tetragonal CuIn₃P₂Te₂ [P-4m2, tetragonal] | r2SCAN+rVV10 and r2SCAN (remark: signs depend on the cell's orientation) | piezoelectric stress constant (e15): 0.01 C/m² | piezoelectric stress constant (e31): 0.00 C/m²